Computed values

With HSE, we obtain for interstitial calcium diffusion in hexagonal lanthanum oxide (#164) (path: the lowest for long-range travel within one plane, charge +2) (remark: not checked against measurements) a ΔP_min, lowest principal value of the transition-state elastic dipole tensor less the orientational average of the ground-state one (P > 0 for expansion) of 0.9 eV, an intermediate principal component of the activation elastic dipole, saddle point minus orientation-averaged ground state (positive if it expands the crystal) of 2.8 eV and a largest eigenvalue of ΔPij = Pij(saddle) − ⟨Pij(ground state)⟩ averaged over orientations (positive for lattice expansion) of 20.7 eV.

With r²SCAN, we obtain for one extra W atom in 7% F fluorosilicate glass (SiOF) (net charge +1, mean of the cells) (remark: the glass is a bond-switching model) an atoms-in-molecules charge of W at the migration TS of 1.03 e, a transition-state total magnetic moment for migration of 3 Bohr magnetons, a distance from W to its nearest atom at the transition state of migration of 2.10 Å and a distortion energy of the amorphous matrix at the saddle point for migration of 2.47 eV.

Calculations on a Ga atom (neighbours O at 1.89, 1.94, 1.99 and 2.00 Å; H at 1.66 Å; nearest metal Zn at 3.14 Å; 1.66 Å from the defect) at an O vacancy with one H 2.2 Å away (charge -1; as H on metal; the missing O was bonded to 2 Ga and 1 Zn; the metals nearest to the vacant site are Ga at 1.6 Å, Zn at 1.7 Å, Ga at 2.7 Å, Zn at 3.1 Å and Zn at 3.2 Å) in amorphous mixed oxide of indium, gallium and zinc in the atomic proportions 1:1:2 with HSE06 on r2SCAN geometries (remark: such values missed their lab check; a learned potential made the glass; metals trap two of the electrons, and in HSE06 such forms are almost never as stable as charge +1; includes a lasting rearrangement of the glass) yield a NQCC C_Q for Ga-71 of -10.3 MHz and an asymmetry parameter of the nuclear quadrupole interaction of 0.78.

With binary-encounter-Bethe (BEB) theory on G0W0 levels//ωB97X-D3(BJ), we obtain for gaseous SF3 (name: sulfur trifluoride) (remark: not checked against measurements) a total electron impact ionisation cross-section at 12 eV of 0.0208 Å², a total electron impact ionisation cross-section at 15 eV of 0.193 Å², a total electron impact ionisation cross-section at 20 eV of 1.04 Å², a total electron impact ionisation cross-section at 30 eV of 3.03 Å², a total electron impact ionisation cross-section at 50 eV of 5.22 Å² and a total electron impact ionisation cross-section at 70 eV of 6.13 Å².

Calculations on the F-transfer step from adsorbed CH3F to the Pt(111) surface, CH3F* → CH3* + F* with RPBE//rev-vdW-DF2 (remark: not checked against measurements) yield a reaction energy relative to isolated adsorbed species, without coadsorbate interactions of 0.30 eV.

With BEEF-vdW on rev-vdW-DF2 geometries, we obtain for an ordered monolayer of the thiol C11H22S (R-SH → RS* + ½ H2, R = undec-10-enyl) on bare Cu(100) (5.26 molecules per nm², 2 per cell) (remark: this kind of calculation missed its lab check; without the metal adatoms that real thiolates bind; such changes were mostly too negative) a work function shift relative to the uncoated surface of -1.26 eV.

With RPBE, we obtain for Ru (P63/mmc) (in shear on (11-22) along [-1-123], other stresses relaxed) a shear stress (true) at 1.4% applied shear strain of 2.78 GPa, a shear stress (true) at 3.5% applied shear strain of 6.94 GPa and a shear stress (true) at 7% applied shear strain of 13.6 GPa.

Calculations on a metal with a share of the trapped electrons at an O vacancy holding one H (charge -1; with two electrons trapped on metals) in amorphous mixed oxide of indium, gallium and zinc in the atomic proportions 4:2:3 with r2SCAN ΔSCF (remark: not checked against measurements; a learned potential made the glass; without the cell's charged background, about 0.2 eV higher per unit of positive charge; most sites may ionize in a larger cell; some sites include a lasting rearrangement of the glass; most sites are probably less stable than at charge +1) yield an average Ga 2p binding energy shift for 5 sites occupied by Ga, with respect to the Ga average in the defect-free film of -0.50 eV, a lowest Ga 2p binding energy shift among 5 Ga sites with respect to the Ga average in the defect-free film of -0.62 eV, a highest Ga 2p core-level shift among 5 Ga sites, relative to the mean Ga 2p binding energy of the defect-free film of -0.21 eV, an average In 3d binding energy shift for 27 sites occupied by In, with respect to the In average in the defect-free film of -0.42 eV, a lowest In 3d binding energy shift among 27 In sites with respect to the In average in the defect-free film of -0.99 eV and a highest In 3d core-level shift among 27 In sites, relative to the mean In 3d binding energy of the defect-free film of 0.17 eV.

With r²SCAN, we obtain for an O atom (neighbours Ga at 1.84 Å (which has 4 O), Zn at 1.94 Å (4 O), Zn at 1.98 Å (3 O), Zn at 2.30 Å (4 O); 2.55 Å from the defect) at interstitial H (charge -1; as H on metal; nearest metals Zn at 1.7 Å, Zn at 1.7 Å, Ga at 2.9 Å, Zn at 3.1 Å and Ga at 3.4 Å) in amorphous mixed oxide of indium, gallium and zinc in the atomic proportions 1:3:6 (remark: not checked against measurements; a learned potential made the glass; usually not the lowest form at this charge; without the cell's charged background, about 0.2 eV higher per unit of positive charge; with the core hole its sign may differ) a ΔEB(O 1s, initial state) with respect to the pristine-film O average of -0.07 eV and an O 1s binding energy shift without final-state effects, relative to the same atom in the absence of the defect of -0.74 eV.

With RPBE, we obtain for an isolated W adatom at the A-type step (square microfacet) of Os(0001) (remark: the same calculation in r2SCAN+rVV10 missed its lab check on barriers) a migration barrier on the upper terrace, by hopping of 0.718 eV, an activation energy for adatom hopping along the foot of the step of 1.465 eV, a barrier for adatom descent by rolling over the step edge, from the upper-edge site of 1.223 eV, an Ehrlich–Schwoebel barrier for hopping (step-descent saddle energy minus terrace saddle energy) of 0.477 eV, a downhill exchange barrier at the step, from the upper edge of 0.985 eV and an Ehrlich–Schwoebel barrier for exchange (step-descent saddle energy minus terrace saddle energy) of 0.239 eV.

Calculations on an O vacancy near the interface of amorphous SiO2 on β-Ga2O3(-201) (0.4 Å into the amorphous SiO2 from interface 2, at a site bonded to 2 Ga + 1 Si, Fermi level at the VBM of β-Ga2O3, against O2 molecules) with r²SCAN (remark: one site in one model; not checked against measurements) yield a defect formation energy in charge state +2 of -0.67 eV, a defect formation energy in charge state +1 of 1.84 eV and a defect formation energy in charge state 0 of 4.61 eV.

With optB88-vdW//rev-vdW-DF2, we obtain for the reaction SiH3CH3* → CH3* + SiH3* on Si-terminated CoSi2(111) precovered with 0.7 iPr-dad per nm² (1.49 nm² cell, iPr-dad: 1,4-diisopropyl-1,4-diazabutadiene) (remark: the same calculation in rev-vdW-DF2 missed its lab check on clean surfaces' barriers; the clean surface's cell may differ in width) a transition-state destabilization relative to the clean surface, both energies referenced to the gas (positive = less stable) of 0.10 eV.

Calculations on the (10-10) 180° domain wall in wurtzite CuBr (zigzag polarity inversion boundary (IDB*)) with HSE06 on r2SCAN+rVV10 geometries (remark: not checked against measurements; the functionals may have ended in unlike forms of the wall; a lower form on the path isn't counted) yield an EDW of 180 mJ/m².

With r2SCAN+rVV10, we obtain for the reaction OH* + EtSH → SEt* + H2O (surface group's replacement) on a-InGaZnO4 (6.9 OH/nm²) (1.16 nm² supercell) (remark: not checked against measurements; one patch of a glass that a learned potential made) a reaction barrier with respect to the adsorbed initial state of 0.22 eV, a ΔE‡ relative to separated reactants of -0.62 eV and a back-reaction barrier from the surface-bound products of 0.38 eV.

Calculations on Co on Si's site in zinc-blende SiGe (F-43m) (an ordered alloy, charge -2, spin 3/2, about Td symmetry, nucleus: Si with 4 Ge at 2.40 to 2.41 Å, 5.53 Å from the atom with the most spin, mean of 6 alike) with HSE yield a Voronoi atomic spin population ρ of 0.001 electrons.

With r2SCAN+rVV10, we obtain for 6L WS2 (AbA BcB AbA BcB CaC AbA) (site order: bottom to top, uppercase = anion) an a (fixed at the monolayer value) of 3.173 Å, a potential step (top vacuum minus bottom vacuum) of -162.9 mV and a 2D electric polarization along the upward surface normal of -1.442 pC/m.